ScIn₂CrS₆ [R3] / r2SCAN / bulk modulus 88 GPa
BaCa4Se5 [C2/m] / r²SCAN+rVV10 / bulk modulus 50 GPa